DFT-r2SCAN predicts that intermetallic Rh<sub>5</sub>Cu<sub>3</sub> (space group R-3m) has a crystallographic density D<sub>x</sub> of 11.24 g cm⁻³, a crystal binding energy relative to isolated atoms of 4.81 eV per atom and a DOS at E<sub>F</sub> of 0.888 per eV per atom.
DFT-r2SCAN predicts that thorium gallium arsenide (Th<sub>2</sub>GaAs) (space group R-3m) has a crystallographic density D<sub>x</sub> of 9.02 g cm⁻³, a formation energy ΔE<sub>cp</sub> relative to the most competing phases of 109 meV per atom, a crystal binding energy relative to isolated atoms of 5.39 eV per atom and a DOS at E<sub>F</sub> of 0.30 per eV per atom.
DFT-r2SCAN predicts that cesium thallium yttrium fluoride (Cs<sub>2</sub>TlYF<sub>6</sub>) (space group Fm-3m) has a crystallographic density D<sub>x</sub> of 4.98 g cm⁻³, a formation energy ΔE<sub>cp</sub> relative to the most competing phases of 13 meV per atom and a crystal binding energy relative to isolated atoms of 4.63 eV per atom.
r2SCAN+rVV10 predicts that Tl<sub>2</sub>AlSe<sub>2</sub>Br (space group Cccm) has a crystallographic density D<sub>x</sub> of 6.46 g cm⁻³ and a crystal binding energy relative to isolated atoms of 3.42 eV per atom.